Zr2Ti2Co2Ga5 in P2/m
functional: DFT-r2SCAN
heat of formation: -0.46 eV atom⁻¹

sodium metaniobate (phase Q)
functional: r²SCAN+rVV10
heat of formation: -2.80 eV atom⁻¹
observed: NaNbO3 (Pbcm): formation enthalpy -1315.9 kJ/mol (298 K)

FeSi4P4 in P1
functional: r²SCAN+rVV10
heat of formation: -0.28 eV atom⁻¹

NbIBr3 in Immm
functional: r²SCAN+rVV10
heat of formation: -0.94 eV atom⁻¹

Y4CoGa3 in Pmm2
functional: DFT-r2SCAN
heat of formation: -0.54 eV atom⁻¹

Ta3Al3C in Fd-3m
functional: DFT-r2SCAN
heat of formation: -0.46 eV atom⁻¹

YHfB4 in Pmmm
functional: DFT-r2SCAN
heat of formation: -0.82 eV atom⁻¹

Rh6Ga19 in C2/m
functional: DFT-r2SCAN
heat of formation: -0.39 eV atom⁻¹

Cu2ZnSiSe2S2 in P1
functional: DFT-r2SCAN
heat of formation: -0.58 eV atom⁻¹

Sc6As2S in C2/m
functional: r²SCAN+rVV10
heat of formation: -1.23 eV atom⁻¹

VCoAs in Pnma
functional: DFT-r2SCAN
heat of formation: -0.44 eV atom⁻¹

Ga2Al2GeO8 in C2/m
functional: DFT-r2SCAN
heat of formation: -2.49 eV atom⁻¹

Th2Cu2In in Cmmm
functional: DFT-r2SCAN
heat of formation: -0.30 eV atom⁻¹

antiperovskite La3InN in Pm-3m
functional: DFT-r2SCAN
heat of formation: -1.04 eV atom⁻¹

PbBi6Te10 in R-3m
functional: r²SCAN+rVV10
heat of formation: -0.30 eV atom⁻¹
observed: formation enthalpy -333 kJ/mol (298 K)

RbNaSmTaO5 in P4/nmm
functional: DFT-r2SCAN
heat of formation: -2.98 eV atom⁻¹